Computed values

At the r2SCAN+rVV10 level, the reaction O-SnMe(NMe2)2* + O3 → O-Sn(NMe2)2(OOOMe)* (oxidant's insertion; following O-H* + SnMe(NMe2)3 → O-SnMe(NMe2)2* + HNMe2; the grafted Sn is bonded to one O of the surface) on silanol-terminated SiO₂(101) in the α-cristobalite structure, α_OH = 4.9 OH/nm² (single silanols only) (A = 1.63 nm² per surface cell) (remark: not checked against measurements; a spin crossing wasn't calculated; a structure isn't fully relaxed; its electronic state is in doubt; one determinant describes ozone poorly) shows a ΔE‡ measured from the infinitely separated reactants of -0.24 eV and a ΔE‡_rev of 2.24 eV.

According to rev-vdW-DF2 on r2SCAN+rVV10 geometries, the reaction Si-H + HCl → Si-Cl + H2 of one molecule with one Si-H bond in silicon-rich amorphous SiN:H network in which H makes up 13% of the atoms (Si₅₂N₅₆H₁₆ cell) (typical-bond average, N = 3) (remark: barely checked against measurements; the glass is a bond-switching model; probably about 0.2 eV too low, to judge by coupled cluster on molecules; many such bonds gave no path; at some sites a higher saddle may lie on the way) has an E_TS (vs. free gas + empty glass) of 1.33 eV and a barrier to reaction from the molecule's energetically most favourable state beside the bond of 1.33 eV.